Simulation summary

Q: What does r2SCAN give for Pb7SnS6Se2 in C2/m (-0.5% biaxial strain in the (100) plane)?
A: The average volume per atom is 27.0 Å^3/atom.

Task: estimate the PBEsol result for Sn5Ge10Pb in P3m1 (-1% biaxial strain in the (0001) plane).
Answer: average volume per atom 27.0 Å^3/atom

Task: estimate the PET-OMat-S (machine-learned potential) result for TaNiP in Pnma.
Answer: average volume per atom 13.0 Å^3/atom

Q: What does PET-OMat-S (machine-learned potential) give for VFeCoSi in P4222?
A: The average volume per atom is 11.3 Å^3/atom.

Task: estimate the r2SCAN result for K5PdAgO2 in P4/mmm (-1% uniaxial strain along [001]).
Answer: average volume per atom 28.8 Å^3/atom

Q: What does PBEsol give for Sn5SeTe4 in R-3m?
A: The average volume per atom is 30.1 Å^3/atom.

Task: estimate the PBEsol+D3(BJ) result for InOBr in Pmmn.
Answer: average volume per atom 20.4 Å^3/atom

Task: estimate the HSE06 result for MoPd8 in I4/mmm (+1.5% biaxial strain in the (001) plane).
Answer: average volume per atom 14.9 Å^3/atom